DFT results

Crystal  Symmetry  System  Functional  Remark  Calculated Eg [eV]  observed
C2H6Cl2SSe  P21  -  HSEsol  -  3.87  -
AgAu2Pb  Cmc21  -2.25% biaxial strain in the (100) plane, other dimensions held  PBEsol  -  0.00  -
InBN2  P-3m1  -  r2SCAN  doubtful: it relaxed to a cell whose proportions differ from the given one's by over 8%  0.00  -
C2H6Hg  P21/c  at 1 GPa  DD-r²SCANH  -  6.71  -
FeZn2Al6  P-62m  +1% biaxial strain in the (0001) plane  HSE06  -  0.00  -
LiBr  Pm-3m  -  GW (G₀W₀@PBE)  -  4.91  LiBr (Fm-3m): band gap = 7.9 eV
ordered CdS0.5Se0.25Te0.25  P3m1  -  PBE0  -  1.33  -
Bi3InS6  R3m  at 0.5 GPa  HSE06+D3  -  1.51  -
Ta3Ni2  I4/mmm  -  r²SCAN+rVV10  -  0.00  -
Nb2ZrTaW4Si4  Amm2  -  r2SCAN  -  0.00  -
BaZrPbO5  C2/c  -1% biaxial strain in the (100) plane  HSE06  -  2.87  -
Ti2AlC MAX phase  P63/mmc  +4.5% biaxial strain in the (10-10) plane  HSE03  -  0.00  unstrained Ti2AlC (MAX phase, P63/mmc): band gap = 0 eV (a metal, no gap)
La3Ni2O6  I4/mmm  -  GAM  -  0.00  -
Ta2Nb7  C2/m  at 2 GPa  HSE06  -  0.00  -
In3AlP2Sb2  Fmm2  -  HSE06  -  0.71  -
TiCuPt3Al  Amm2  -  PBEsol  -  0.00  -
CuHfF6  R-3m  on the lattice of MnHfF6  vdW-DF-cx  -  0.00  -
SnC2N2Se2  P-1  -  MS1  -  2.35  -
TaWMo2C4  P3m1  -  r2SCAN  -  0.00  -
Pr2Fe2O3Se2  I4/mmm  +1.5% biaxial strain in the (001) plane  LDA (VWN)  -  0.00  -
IrCuZn6  Pmm2  -  r²SCAN+rVV10  -  0.00  -
Sc4SnSe3  Cmmm  -1.5% biaxial strain in the (010) plane  HSE06  -  0.00  -
Lu2Cu2SrPbS6  Amm2  -  HISS  -  2.94  -
ordered KTa0.5Nb0.5O3  R3m  -  evGW@r²SCAN  -  4.12  KTa0.5Nb0.5O3 (alloy): band gap = 3.6 eV
C20H10N4O2  P-1  at 1 GPa  HSE06+D3(BJ)  -  1.79  -
RbHg2InTe4  I222  -  HSE06  -  2.10  -
PbZrO3  Amm2  +3% shear strain between [100] and [010]  QSGW  -  4.35  -
Sn3Ga  Pm-3m  -  HISS  -  0.00  -
Mg2Ga2S2Se3  P-3m1  -  HSE06+D3(BJ)  -  1.88  -
NiTlTe  C2/m  -  PBEsol+DMFT  -  0.00  -
Na3BrI2  Cm  -  r2SCAN  -  4.28  -
GdPtPO  P4/nmm  -  HSE06  -  0.00  -